Simulation summary

r²SCAN+rVV10 predicts that a bilayer of GaSe-type Ga2SSe (S-Ga-Ga-Se from the bottom) on H-MoTe2 with its upper layer shifted 5/12 of the cell's long diagonal from AbA AccA stacking (sites lettered from the bottom, anions in capitals, strained to a common lattice, AbA BaaB is at 1/3) (remark: not checked against measurements) has an energy relative to AbA BaaB stacking of 9.31 meV per unit cell, a van der Waals gap (distance between facing atomic planes) of 3.459 Å and a dipole potential step (upper vacuum relative to lower vacuum) of 244.6 mV.